Calculations on KLiTaNbSe6 (R3) with SevenNet-0+D3(BJ) (machine-learned potential) yield a formation energy per atom of -0.75 eV atom⁻¹.
With MACE-MPA-0 (machine-learned potential), we obtain for Hg4 S1 Se1 Te2 (R3m) a polycrystalline shear modulus in the Voigt-Reuss-Hill approximation of 14.42 GPa, an aggregate Young's modulus Y (VRH) of 38.45 GPa, a stiffness matrix element C11 of 62.24 GPa, a stiffness matrix element C12 of 29.34 GPa, a stiffness matrix element C13 of 23.28 GPa and a stiffness matrix element C33 of 68.86 GPa.